Computed values

A Mg dopant on a B site in cubic boron nitride [#216] (charge 0, spin 1/2, about C3v symmetry, nucleus: B with 4 N at 1.53 to 1.57 Å, 1.53 Å from the atom with the most spin, mean of 3 alike) was studied in HSE06 (remark: in a test radical the isotropic part was over 25% off the all-electron value), where its principal ¹¹B hyperfine coupling constant of smallest magnitude equals -14.5 MHz, its intermediate-magnitude principal value of A(¹¹B) equals -18.1 MHz, its largest-magnitude principal value of the ¹¹B hyperfine tensor equals -20.7 MHz and its core spin-polarisation contribution to the ¹¹B Fermi contact term equals 1.07 MHz. a freestanding rutile-type TiO2 (P42/mnm) nanosheet with (110) faces and a thickness of 6 cation layers (2×1, no adsorbates, 1 Ba_Ti + 1 V_O / 38 Å², dopants mid-film) was studied in r²SCAN+rVV10 (remark: not checked against measurements), where its mean CN_eff(Ba) equals 10.2, its average Ba bond length equals 2.823 Å, its average Bader charge of Ba equals 1.62 e, its smallest separation between barium and a vacant oxygen site equals 0.36 Å and its mean change in the vectors of bonds distant from the dopant sites equals 0.04 Å.